* Ba2AuScO4 (space group #123): DFT-r2SCAN cell volume per atom 18 Å³ per atom
* LiCeTiO4 (space group #129): DFT-r2SCAN density ρ 5.08 g/cc, energy above the lowest-energy combination of other phases 29 meV atom⁻¹, cohesive energy of the solid 6.37 eV atom⁻¹, D(EF) 0.25 per eV per atom
* (100)-oriented Y3U2Ru4 surface (space group #12): DFT-r2SCAN work function φ 3.1 eV
* BaFe2OS2 (space group #59): Boltzmann equation in r2SCAN (remark: without scattering by spins) κL anisotropy (max/min) at 300 K from the r²SCAN phonon BTE 1.59, lowest directional κL at 300 K (r2SCAN, phonon BTE) 3.48 W/(m K), average κL (r2SCAN, 300 K) 4.33 W/(m K)